Computed values

| compound | space group | system | method | remark | result |
|---|---|---|---|---|---|
| TiMo3S7Te | P3m1 | neutral S vacancy (site 5 of 7), 36-atom cell | rVV10 | - | average outward displacement of the defect's nearest neighbors 0.015 Å; displacement d_max of the most displaced host atom 0.115 Å |
| (010)-oriented MoTaW2 surface | Immm, #71 | film 8.9 angstroms in thickness | r2SCAN+SOC | - | work function φ 4.7 eV |
| Au2SiSb5Se6 | P1 | close pair | BEEF-vdW | doubtful: it includes the strain energy of another functional's geometry | defect–defect interaction energy (negative if attractive) 0.046 eV |
| AlY3 | Pm-3m, #221 | - | DFT-PBEsol | - | ΔEf -0.2 eV per atom |
| Pt2Si2TiZr | P-4m2, #115 | neutral Pt-on-Ti antisite defect (Pt_Ti), 48-atom cell, μi = μi(pure element) | DFT (LDA) | doubtful: it includes the strain energy of another functional's geometry | E_f 4.2 eV |
| IrSi3Tb | I4mm, #107 | substitutional Bi on the Si site (Bi_Si) (5-fold site), on 1 of 15 sublattice sites | DFT-PBEsol | - | DOS near EF (about ±0.4 eV) 1.463 states/eV per atom; spin polarization near the Fermi level -79.52 %; cell spin magnetic moment 28.67 μB; largest local magnetic moment (spin contribution) 5.786 μB |
| Ti3Cu2Ga | P4/mmm | (110) surface, 7.9 Å film | DFT-r2SCAN | - | E_surf 1.8 J m⁻² |
| (001)-oriented CdGeK2Se4 surface | I-42m, #121 | film 6.8 angstroms in thickness | DFT-r2SCAN | - | CBM depth below vacuum 5.4 eV |